DFT results

- α-Al<sub>2</sub>O<sub>3</sub>, point defect La<sub>Al</sub>, charge +2, spin 1, about C1 symmetry, nucleus: Al with 6 O at 1.78 to 2.07 Å, 2.0 Å from the atom with the most spin, mean of 2 alike: PBEsol on HSE06 geometries ²⁷Al quadrupolar coupling constant 5.71 MHz, atomic spin population (Voronoi partitioning) -0.005 electrons